Computed values

Formula; Symmetry; System; Functional; Remark; Result
InGa2Sb3; I-4m2; (100) surface, 8.7 Å film; PBEsol+D3; -; calculated direct band gap 0.582 eV
YBi2SbS6; No. 8; two-dimensional (2D) nanosheet, 2 monolayers; PBE+rVV10L; doubtful; valence band maximum below the vacuum level 5.67 eV
strontium titanium oxide; No. 8; (11-20) biaxial strain, ε_∥ = +0.75%; DFT (PBE); -; "cell length a 5.636 Å; lattice constant b 5.560 Å; c-axis lattice parameter 3.981 Å"
Mn2Fe3; No. 69; -; optB88-vdW; -; "density of states N(E) averaged over approximately E_F ± 0.2 eV 1.268 states/eV per atom; electron spin polarization in an energy window around E_F 49.02 %; max. atomic spin moment m_s 2.074 Bohr magnetons"
W2Ta; No. 164; (10-10) slab, 7.9 Å thick film; DFT (PBE); -; "average nearest-neighbor distance 2.615 Å; separation of the film's two opposite outermost atomic planes 6.187 Å; minimum interatomic distance 2.550 Å"
PtNi2CuAl6; No. 156; -; EAM (force field); -; volume 15.8 A^3/atom
SnPtS4; No. 10; -; DFT (LDA); -; hole effective mass m_h* harmonically averaged over directions 0.463 m₀
AlCu; No. 166; (11-20) slab, 5.6 Å thick film; DFT (PBE); -; work function Φ 4.01 eV
CSi3; P3m1; (11-20) surface, 6.8 Å film; DFT (PBE); -; valence band maximum below the vacuum level 4.71 eV
Ti5Al; No. 189; -; DFT (PBE); -; volume 16.9 A^3/atom
YSc2InN4; No. 139; (100) slab, 11.6 Å thick film; DFT (PBEsol); -; "average nearest-neighbor distance 2.245 Å; separation of the film's two opposite outermost atomic planes 9.449 Å; minimum interatomic distance 2.169 Å"
TaGe2; P6222; (0001) surface, 6.7 Å film; DFT (PBEsol); -; work function Φ 4.38 eV